compound	symmetry	theory	remark	conduction-band effective mass [m₀]
Zn2Cd2STe3	C2, monoclinic	r2SCAN+D4+SOC	-	0.11
AlGeTe3	P-31m, trigonal	r2SCAN+rVV10+SOC	doubtful	0.44
HfGeO4	I-4m2, tetragonal	r²SCAN	-	0.50
AlSbF6	C2/m, monoclinic	PBEsol	doubtful	0.97
Ca2CdSe2F2	P-4m2, tetragonal	mTASK	-	0.41
In5GaP6	P3m1, trigonal	LDA	doubtful: the gap is so narrow that the bands may be inverted	0.04
SrHfF6	R-3m, rhombohedral	PBEsol	-	0.64
FrOsF6	R-3m, rhombohedral	r²SCAN	doubtful	5.92